Calculated properties

Within DD-PBE0 on HSE06 geometries, a rhodium atom occupying a silicon lattice site (Rh_Si) in β-Si3N4 (charge 0, spin 1/2, about Cs symmetry, nucleus: Si with 4 N at 1.71 to 1.75 Å, 2.96 Å from the atom with the most spin, mean of 2 alike) (remark: the isotropic part lacks core polarization) is found to have an isotropic ²⁹Si hyperfine coupling a of -7.57 MHz and an axial ²⁹Si hyperfine coupling b (A∥ = a + 2b) of -0.90 MHz.

Within PBEsol on HSE06 geometries, Bi on Si's site next to interstitial Si in diamond cubic Si (Fd-3m) (charge 0, spin 1/2, about Cs symmetry, nucleus: Si with 3 Si at 2.29 to 2.34 Å and 1 Bi at 2.53 Å, part of the defect, 2.53 Å from the atom with the most spin) (remark: the isotropic part lacks core polarization) is found to have an isotropic ²⁹Si hyperfine coupling a of 3.68 MHz and an axial ²⁹Si hyperfine coupling b (A∥ = a + 2b) of -1.03 MHz.

Within HSE06, a pair made of a vanadium atom occupying a silicon lattice site and a silicon-on-carbon antisite in 4H-SiC (P63mc) (4H polytype, charge +2, spin 1/2, on the hexagonal site of C and the hexagonal site of Si, about Cs symmetry, nucleus: Si with 3 C at 1.77 to 1.92 Å and 1 V at 2.17 Å, 2.17 Å from the atom with the most spin, mean of 3 alike) (remark: the isotropic part lacks core polarization) is found to have an isotropic ²⁹Si hyperfine coupling a of 43.8 MHz and an axial ²⁹Si hyperfine coupling b (A∥ = a + 2b) of 4.22 MHz.

A potassium–zirconium defect pair (K_i–Zr_Si) in alpha-quartz SiO2 (charge 0, spin 1/2, about C1 symmetry, nucleus: Si with 4 O at 1.58 to 1.63 Å, 3.23 Å from the atom with the most spin) was studied in HSE06 (remark: this charge is never the stable one; the isotropic part lacks core polarization), where its isotropic ²⁹Si hyperfine coupling a equals -5.07 MHz and its axial ²⁹Si hyperfine coupling b (A∥ = a + 2b) equals -0.59 MHz.

Within PBEsol on HSE06 geometries, a zirconium–silicon defect pair (Zr_Al–Si_Al) in corundum (Al2O3) (charge +1, spin 1/2, about C1 symmetry, nucleus: Si with 6 O at 1.69 to 1.91 Å, part of the defect, 3.31 Å from the atom with the most spin) (remark: this charge is never the stable one; the isotropic part lacks core polarization) is found to have an isotropic ²⁹Si hyperfine coupling a of -112 MHz and an axial ²⁹Si hyperfine coupling b (A∥ = a + 2b) of -1.88 MHz.

A vacancy–boron defect pair (V_O–B_Si) in hafnon (HfSiO4) (charge 0, spin 1/2, about Cs symmetry, nucleus: Si with 4 O at 1.62 to 1.64 Å, 2.95 Å from the atom with the most spin) was studied in DD-PBE0 on HSE06 geometries (remark: the isotropic part lacks core polarization), where its isotropic ²⁹Si hyperfine coupling a equals -34.0 MHz and its axial ²⁹Si hyperfine coupling b (A∥ = a + 2b) equals -0.86 MHz.

Within DD-PBE0 on HSE06 geometries, a nickel atom occupying a silicon lattice site (Ni_Si) in zinc-blende Si0.5Ge0.5 (an ordered alloy, charge +1, spin 1/2, about C3v symmetry, nucleus: Si with 4 Ge at 2.40 Å, 7.84 Å from the atom with the most spin, mean of 3 alike) (remark: sensitive to the k-mesh; the isotropic part lacks core polarization) is found to have an isotropic ²⁹Si hyperfine coupling a of -4.25 MHz and an axial ²⁹Si hyperfine coupling b (A∥ = a + 2b) of -1.38 MHz.

Al on Si's site next to N on O's site in ZrSiO4 (I41/amd) (charge +3, spin 1/2, about C1 symmetry, nucleus: Si with 4 O at 1.62 to 1.64 Å, 3.04 Å from the atom with the most spin) was studied in HSE06 (remark: the isotropic part lacks core polarization), where its isotropic ²⁹Si hyperfine coupling a equals 0.01 MHz and its axial ²⁹Si hyperfine coupling b (A∥ = a + 2b) equals -0.47 MHz.

Within PBEsol on HSE06 geometries, a silicon–nitrogen defect pair (Si_Ge–N_Ge) in α-Ge (at the measured lattice, charge 0, spin 1/2, about Cs symmetry, nucleus: Si with 1 N at 1.80 Å and 3 Ge at 2.42 to 2.50 Å, part of the defect, 3.8 Å from the atom with the most spin) (remark: the isotropic part lacks core polarization) is found to have an isotropic ²⁹Si hyperfine coupling a of -6.01 MHz and an axial ²⁹Si hyperfine coupling b (A∥ = a + 2b) of -1.03 MHz.